{"formula": "tetragonal Zr₄CoAg intermetallic", "sg": "P4/mmm", "xc": "r2SCAN", "average volume per atom [Å³ per atom]": 20.0}
{"formula": "orthorhombic ZnSnF₄ (zinc tin fluoride)", "sg": "Pnna", "xc": "r2SCAN+rVV10", "average volume per atom [Å³ per atom]": 13.5}
{"formula": "monoclinic Ti₂Ta₂C₃ (titanium tantalum carbide)", "sg": "C2/m", "xc": "r2SCAN", "average volume per atom [Å³ per atom]": 11.9}
{"formula": "orthorhombic ErZr₂Sn intermetallic", "sg": "Cmcm", "xc": "r2SCAN", "average volume per atom [Å³ per atom]": 23.7}